First-principles data

Calculations on ZrTcCoZn (space group F-43m) with r²SCAN yield an E<sub>f</sub> of 0.03 eV per atom.
With HSE06, we obtain for CsK<sub>2</sub>PdF<sub>5</sub> (space group P4/mbm) an E<sub>f</sub> of -2.42 eV per atom.
With HSE06, we obtain for BaSrTi2O6 (space group Cm) a net magnetic moment μ of 0.00 μB per atom.
With r2SCAN+rVV10, we obtain for BaMgSe2 (space group Cmc21) an E<sub>f</sub> of -1.92 eV per atom.
Calculations on CN (space group Pnnm) with HSE06 yield a theoretical E<sub>g</sub> of 5.22 eV.
With PBEsol, we obtain for NiRhH<sub>2</sub> (space group I4<sub>1</sub>/amd) an E<sub>f</sub> of -0.06 eV per atom.
With r²SCAN, we obtain for pyrargyrite (Ag<sub>3</sub>SbS<sub>3</sub>) a m<sub>e</sub>* of 0.45 m0.
Calculations on cubic CdIn<sub>2</sub>S<sub>4</sub> with the Wannier-Mott model (on r2SCAN's masses and permittivity) yield a Wannier-Mott exciton radius of 26.7 Å and an E<sub>b</sub> (Wannier-Mott) of 0.043 eV.